Simulation summary

formula  space group  case  method  result
K2AgGaH6  Fm-3m  at 9 GPa  RPBE  calculated bandgap energy 0.00 eV
cubic EuRu4P12  Im-3  -  PBE+U  volume 15.6 A^3/atom
orthorhombic VRuSi  Ima2  -  GGA-PBE  largest atomic spin magnetic moment 1.060 Bohr magnetons
GeSe  -  2D slab, +1.5% in-plane biaxial strain  GGA-PBE  average nearest-neighbor distance ⟨dNN⟩ 2.536 Å; thickness t measured between outermost atomic centres 2.561 Å; min. Se–1NN distance 2.536 Å; longest center-to-vertex distance in the Se coordination polyhedron 2.674 Å
Sb2SeTe2  -  2D slab, +0.8% in-plane biaxial strain  LDA  E(ε) − E(0) 0.994 meV/atom; mean in-plane 2D stress (positive = tensile) 0.677 N/m
ZrCoP  F-43m  -  TASK  electron band mass 1.83 m₀
orthorhombic Ga3AsSb2  Imm2  -  GGA-PBEsol  B0 56 GPa
rhombohedral SrAl2SnO6  R32  -  GGA-PBE  electron band mass 0.24 m₀